Computed values

Q: What does r2SCAN+U give for ZnGaCrO<sub>4</sub> (Imma)?
A: The electron density of states mass is 0.34 m_e, the effective density of conduction states at 300 K is 5e+18 per cm³, the distance to the next conduction band of its spin is 0.87 eV, the hole mass is 6.6 m_e, the hole density of states mass is 12 m_e and the effective density of valence states at 300 K is 9.8e+20 per cm³.

Q: What does r²SCAN give for DyHo<sub>2</sub>YN<sub>4</sub> (P2/m)?
A: The electron density of states mass is 0.58 m_e, the effective density of conduction states at 300 K is 1.1e+19 per cm³, the distance to the next conduction band is 0.00 eV, the hole mass is 0.50 m_e, the hole density of states mass is 1.2 m_e and the effective density of valence states at 300 K is 3.2e+19 per cm³.

Task: estimate the r2SCAN+rVV10 result for Ca(BF<sub>4</sub>)<sub>2</sub> (R-3).
Answer: electron density of states mass 6.0 m_e, effective density of conduction states at 300 K 3.7e+20 per cm³, distance to the next conduction band 0.00 eV, hole mass 14 m_e, hole density of states mass 18 m_e and effective density of valence states at 300 K 1.8e+21 per cm³

Q: What does r²SCAN give for K3Sr2AmO6 (C2/m)?
A: The electron density of states mass is 7.8 m_e, the effective density of conduction states at 300 K is 5.5e+20 per cm³, the distance to the next conduction band of its spin is 0.00 eV, the distance to the conduction bottom of the other spin is 1.70 eV, the hole mass is 8.0 m_e and the hole density of states mass is 12 m_e.

Q: What does r²SCAN give for Na2S2O6·2H2O (Pnma)?
A: The electron density of states mass is 3.2 m_e, the effective density of conduction states at 300 K is 1.4e+20 per cm³, the distance to the next conduction band is 0.00 eV, the hole mass is 21 m_e, the hole density of states mass is 17 m_e and the effective density of valence states at 300 K is 1.8e+21 per cm³.

Task: estimate the r2SCAN+rVV10 result for Rb4Th2(P2Se6)3 (P-1).
Answer: electron density of states mass 5.4 m_e, effective density of conduction states at 300 K 3.1e+20 per cm³, distance to the next conduction band 0.01 eV, hole mass 2.3 m_e, hole density of states mass 3.5 m_e and effective density of valence states at 300 K 1.6e+20 per cm³

Task: estimate the r2SCAN+rVV10 result for K<sub>2</sub>SeS<sub>5</sub> (P1).
Answer: electron density of states mass 2.5 m_e, effective density of conduction states at 300 K 9.7e+19 per cm³, distance to the next conduction band 0.64 eV, hole mass 3.3 m_e, hole density of states mass 4.4 m_e and effective density of valence states at 300 K 2.3e+20 per cm³

Task: estimate the r²SCAN result for BaAgScS<sub>3</sub> (Cmcm).
Answer: electron density of states mass 1.1 m_e, effective density of conduction states at 300 K 3e+19 per cm³, distance to the next conduction band 0.09 eV, hole mass 0.86 m_e, hole density of states mass 0.97 m_e and effective density of valence states at 300 K 2.4e+19 per cm³

Q: What does r²SCAN give for NaLi<sub>2</sub>Sc<sub>3</sub>S<sub>6</sub> (C2/m)?
A: The electron density of states mass is 1.7 m_e, the effective density of conduction states at 300 K is 5.6e+19 per cm³, the distance to the next conduction band is 0.36 eV, the hole mass is 0.74 m_e, the hole density of states mass is 1.6 m_e and the effective density of valence states at 300 K is 5.2e+19 per cm³.

Task: estimate the r2SCAN+rVV10 result for Na<sub>2</sub>CdUSe<sub>4</sub> (P2/m).
Answer: electron density of states mass 4.0 m_e, effective density of conduction states at 300 K 2e+20 per cm³, distance to the next conduction band of its spin 0.15 eV, distance to the conduction bottom of the other spin 0.84 eV, hole mass 1.8 m_e and hole density of states mass 3.7 m_e

Q: What does r2SCAN+rVV10 give for CsCeTeCl<sub>2</sub> (Cmcm)?
A: The electron density of states mass is 1.5 m_e, the effective density of conduction states at 300 K is 4.4e+19 per cm³, the distance to the next conduction band of its spin is 0.43 eV, the hole density of states mass is 25 m_e, the effective density of valence states at 300 K is 3.1e+21 per cm³ and the distance to the next valence band of its spin is 0.00 eV.

Task: estimate the r²SCAN result for NaGdTi2O6 (Pmn21).
Answer: electron density of states mass 1.4 m_e, effective density of conduction states at 300 K 4.3e+19 per cm³, distance to the next conduction band of its spin 0.03 eV, distance to the conduction bottom of the other spin 0.02 eV, hole mass 5.2 m_e and hole density of states mass 8.9 m_e

Q: What does r²SCAN give for PbAmF<sub>7</sub> (P2<sub>1</sub>)?
A: The electron density of states mass is 0.87 m_e, the effective density of conduction states at 300 K is 2e+19 per cm³, the distance to the next conduction band of its spin is 0.09 eV, the hole mass is 35 m_e, the hole density of states mass is 15 m_e and the effective density of valence states at 300 K is 1.4e+21 per cm³.

Q: What does r2SCAN+rVV10 give for Ca<sub>4</sub>SbNTe (Cmcm)?
A: The electron density of states mass is 0.39 m_e, the effective density of conduction states at 300 K is 6e+18 per cm³, the distance to the next conduction band is 0.66 eV, the hole mass is 0.44 m_e, the hole density of states mass is 0.49 m_e and the effective density of valence states at 300 K is 8.7e+18 per cm³.

Q: What does r2SCAN+rVV10 give for C<sub>11</sub>H<sub>11</sub>NO<sub>2</sub> (P2<sub>1</sub>)?
A: The electron density of states mass is 16 m_e, the effective density of conduction states at 300 K is 1.7e+21 per cm³, the distance to the next conduction band is 0.00 eV, the hole mass is 2.6 m_e, the hole density of states mass is 5.2 m_e and the effective density of valence states at 300 K is 3e+20 per cm³.

Task: estimate the r²SCAN result for RbNdP<sub>4</sub>O<sub>12</sub> (P2<sub>1</sub>/c).
Answer: electron density of states mass 0.58 m_e, effective density of conduction states at 300 K 1.1e+19 per cm³, distance to the next conduction band 0.43 eV, hole mass 34 m_e, hole density of states mass 17 m_e and effective density of valence states at 300 K 1.8e+21 per cm³

Q: What does r2SCAN+rVV10 give for Rb<sub>3</sub>K<sub>3</sub>PuBr<sub>8</sub> (R-3m)?
A: The electron density of states mass is 0.38 m_e, the effective density of conduction states at 300 K is 5.9e+18 per cm³, the distance to the next conduction band of its spin is 0.43 eV, the hole density of states mass is 23 m_e, the effective density of valence states at 300 K is 2.7e+21 per cm³ and the distance to the next valence band of its spin is 0.00 eV.

Task: estimate the r2SCAN+rVV10 result for K2CrP2S7 (C2/m).
Answer: electron density of states mass 6.5 m_e, effective density of conduction states at 300 K 4.1e+20 per cm³, distance to the next conduction band of its spin 0.08 eV, hole mass 2.4 m_e, hole density of states mass 4.9 m_e and effective density of valence states at 300 K 2.7e+20 per cm³

Task: estimate the r2SCAN+rVV10 result for UBa₂Na₃S₆ (C2/m, no. 12).
Answer: electron density of states mass 14 m_e, effective density of conduction states at 300 K 1.3e+21 per cm³, distance to the next conduction band of its spin 0.01 eV, hole density of states mass 22 m_e, effective density of valence states at 300 K 2.6e+21 per cm³ and distance to the next valence band of its spin 0.46 eV

Q: What does r2SCAN+rVV10 give for C13H13ClN4O (P-1)?
A: The electron density of states mass is 5.2 m_e, the effective density of conduction states at 300 K is 2.9e+20 per cm³, the distance to the next conduction band is 0.03 eV, the hole mass is 8.1 m_e, the hole density of states mass is 8.8 m_e and the effective density of valence states at 300 K is 6.5e+20 per cm³.

Q: What does r²SCAN give for HgAsP (P1)?
A: The electron density of states mass is 0.63 m_e, the effective density of conduction states at 300 K is 1.3e+19 per cm³, the distance to the next conduction band is 0.76 eV, the hole mass is 0.47 m_e, the hole density of states mass is 1.2 m_e and the effective density of valence states at 300 K is 3.2e+19 per cm³.

Q: What does r2SCAN+U give for Li<sub>3</sub>WF<sub>7</sub> (R3m)?
A: The electron density of states mass is 1.5 m_e, the effective density of conduction states at 300 K is 4.6e+19 per cm³, the distance to the next conduction band of its spin is 1.94 eV, the distance to the conduction bottom of the other spin is 0.80 eV, the hole mass is 37 m_e and the hole density of states mass is 21 m_e.

Task: estimate the r2SCAN+rVV10 result for C<sub>7</sub>H<sub>13</sub>CoN<sub>6</sub> (P2<sub>1</sub>/m).
Answer: electron density of states mass 13 m_e, effective density of conduction states at 300 K 1.2e+21 per cm³, distance to the next conduction band 0.00 eV, hole mass 5.0 m_e, hole density of states mass 6.5 m_e and effective density of valence states at 300 K 4.1e+20 per cm³

Task: estimate the r2SCAN+U result for Rb<sub>3</sub>UO<sub>4</sub> (Cmmm).
Answer: electron density of states mass 0.84 m_e, effective density of conduction states at 300 K 1.9e+19 per cm³, distance to the next conduction band of its spin 0.25 eV, hole density of states mass 28 m_e, effective density of valence states at 300 K 3.8e+21 per cm³ and distance to the next valence band of its spin 1.12 eV

Q: What does r²SCAN give for RuSbP (Pmn2<sub>1</sub>)?
A: The electron density of states mass is 1.5 m_e, the effective density of conduction states at 300 K is 4.7e+19 per cm³, the distance to the next conduction band is 0.40 eV, the hole mass is 0.90 m_e, the hole density of states mass is 2.1 m_e and the effective density of valence states at 300 K is 7.5e+19 per cm³.

Task: estimate the r2SCAN+rVV10 result for Sr3ScAs3 (Cmce).
Answer: electron density of states mass 2.1 m_e, effective density of conduction states at 300 K 7.6e+19 per cm³, distance to the next conduction band 0.05 eV, hole mass 1.3 m_e, hole density of states mass 2.0 m_e and effective density of valence states at 300 K 7.2e+19 per cm³

Task: estimate the r2SCAN+rVV10 result for RhRb₂Cl₄F₂ (C2/m, no. 12).
Answer: electron density of states mass 4.3 m_e, effective density of conduction states at 300 K 2.2e+20 per cm³, distance to the next conduction band of its spin 1.71 eV, distance to the conduction bottom of the other spin 1.50 eV, hole mass 6.6 m_e and hole density of states mass 3.9 m_e

Q: What does r2SCAN+rVV10 give for Tl<sub>3</sub>TcF<sub>7</sub> (Cm)?
A: The electron density of states mass is 16 m_e, the effective density of conduction states at 300 K is 1.6e+21 per cm³, the distance to the next conduction band of its spin is 0.00 eV, the hole mass is 8.1 m_e, the hole density of states mass is 7.6 m_e and the effective density of valence states at 300 K is 5.3e+20 per cm³.

Q: What does r2SCAN+rVV10 give for (AsCl<sub>4</sub>)(AsF<sub>6</sub>) (P4/n)?
A: The electron density of states mass is 3.8 m_e, the effective density of conduction states at 300 K is 1.8e+20 per cm³, the distance to the next conduction band is 0.14 eV, the hole mass is 7.2 m_e, the hole density of states mass is 13 m_e and the effective density of valence states at 300 K is 1.2e+21 per cm³.

Task: estimate the r²SCAN result for FrP<sub>2</sub>IO<sub>8</sub> (C2/m).
Answer: electron density of states mass 4.5 m_e, effective density of conduction states at 300 K 2.4e+20 per cm³, distance to the next conduction band 0.39 eV, hole mass 2.6 m_e, hole density of states mass 4.4 m_e and effective density of valence states at 300 K 2.3e+20 per cm³

Task: estimate the r2SCAN+U+rVV10 result for Rb<sub>2</sub>WI<sub>2</sub>Cl<sub>4</sub> (I4/mmm).
Answer: electron density of states mass 3.5 m_e, effective density of conduction states at 300 K 1.7e+20 per cm³, distance to the next conduction band of its spin 0.95 eV, hole mass 2.1 m_e, hole density of states mass 3.3 m_e and effective density of valence states at 300 K 1.5e+20 per cm³

Task: estimate the r2SCAN+rVV10 result for K<sub>5</sub>AgO<sub>2</sub>S (P4/mmm).
Answer: electron density of states mass 2.0 m_e, effective density of conduction states at 300 K 7.2e+19 per cm³, distance to the next conduction band 1.75 eV, hole mass 3.2 m_e, hole density of states mass 7.1 m_e and effective density of valence states at 300 K 4.7e+20 per cm³